DFT results

dangling bond of As3≡Ga• type near the In0.5Ga0.5As(110)/Al2O3 interface, 1.1 Å into the In0.5Ga0.5As from interface 1, the upper (110) face of In0.5Ga0.5As against Al2O3 / HSE06 (remark: one site in one model; one charge is only metastable; this method failed its lab check on Si and SiC) / (+1/0) charge transition level above the VBM of In0.5Ga0.5As 1.02 eV / (+1/-1) charge transition level above the VBM of In0.5Ga0.5As 0.93 eV / (0/-1) charge transition level above the VBM of In0.5Ga0.5As 0.83 eV